Computed values

orthorhombic nickel monosilicide (001) on M'-type gadolinium tantalate (001) by r2SCAN+rVV10 => shortest interfacial contact distance 1.68 Å, interfacial dipole 0.199 eV
cubic iridium(111) on trigonal hafnium disulfide (0001) by r2SCAN+rVV10 => shortest interfacial contact distance 2.33 Å, interfacial dipole 0.317 eV
hexagonal lanthanum(0001) on rhombohedral trinickel diselenide (11-20) by r2SCAN+rVV10 => shortest interfacial contact distance 2.46 Å, contact potential -1.20 eV
Fm-3m Al(110) on R3c BiAlO3(11-20) by r2SCAN+rVV10 => shortest interfacial contact distance 1.75 Å
Fm-3m Cu(100) on Ibam SiSe2(110) by r2SCAN+rVV10 => shortest interfacial contact distance 2.35 Å, interfacial dipole 0.684 eV
orthorhombic bismuth indate (110) on chalcopyrite copper aluminum ditelluride (001), coincidence cell 2 by r2SCAN+rVV10 => shortest interfacial contact distance 1.76 Å
Im-3m Mo(110) on Pbcn AlTaO4(010) by r2SCAN+rVV10 => shortest interfacial contact distance 2.34 Å, interfacial dipole 1.47 eV
hexagonal Nb3Te4(10-10) on rhombohedral perovskite praseodymium aluminate (01-12), coincidence cell 3 by r2SCAN+rVV10 => shortest interfacial contact distance 1.85 Å
cubic cobalt aluminide (110) on cubic copper(I) bromide (110) by r2SCAN+rVV10 => shortest interfacial contact distance 2.44 Å, interfacial dipole -0.0410 eV
orthorhombic yttrium monosilicide (001) on orthorhombic Bi2TeO5(100) by r2SCAN+rVV10 => shortest interfacial contact distance 2.21 Å, interfacial dipole -0.00337 eV
tetragonal CoPt(001) on rhombohedral magnesium cyanamide (01-12) by r2SCAN+rVV10 => shortest interfacial contact distance 2.05 Å, interfacial dipole 1.06 eV
face-centered cubic gold(100) on tetragonal silver indium selenide (110) by r2SCAN+rVV10 => shortest interfacial contact distance 2.53 Å, interfacial dipole 0.0486 eV
cubic thorium mononitride (111) on C-type lutetium pyrosilicate (110), coincidence cell 2 by r2SCAN+rVV10 => shortest interfacial contact distance 2.27 Å, interfacial dipole 0.354 eV
P4/mmm NbIr(101) on F-43m AlSb(110) by r2SCAN+rVV10 => shortest interfacial contact distance 2.38 Å, interfacial dipole 0.0183 eV
cubic cobalt disilicide (110) on chalcopyrite CaGeN2(110) by r2SCAN+rVV10 => shortest interfacial contact distance 1.75 Å, interfacial dipole 1.85 eV
D03 triiron silicide (100) on cubic strontium oxide (100) by r2SCAN+rVV10 => shortest interfacial contact distance 1.87 Å, interfacial dipole 2.30 eV
P-3m1 Ta2C(01-11) on F-43m ZnSe(110) by r2SCAN+rVV10 => shortest interfacial contact distance 2.01 Å, interfacial dipole 0.619 eV
hexagonal molybdenum mononitride (11-20) on rhombohedral molybdenum disulfide (0001) by r2SCAN+rVV10 => shortest interfacial contact distance 2.48 Å, interfacial dipole -0.712 eV
cubic cesium hexachloroplumbate(IV) (110) on cuprite cuprous oxide (110) by r2SCAN+rVV10 => shortest interfacial contact distance 2.10 Å
cubic FeNi3(111) on orthorhombic disilicon dinitride oxide (010) by r2SCAN+rVV10 => shortest interfacial contact distance 2.03 Å, interfacial dipole -0.185 eV
B1 holmium arsenide (100) on hexagonal SrIn2P2(0001) by r2SCAN+rVV10 => shortest interfacial contact distance 2.67 Å, interfacial dipole -0.362 eV
hexagonal carbon(0001) on tetragonal Sr4P2O(001), coincidence cell 3 by r2SCAN+rVV10 => shortest interfacial contact distance 3.12 Å, interfacial dipole 1.21 eV
P63/mmc La(0001) on F-43m BP(110), fit 3 by r2SCAN+rVV10 => shortest interfacial contact distance 2.49 Å, interfacial dipole -2.03 eV
Fm-3m LaMg3(111) on I41/amd ThSiO4(110) by r2SCAN+rVV10 => shortest interfacial contact distance 2.35 Å, interfacial dipole -0.565 eV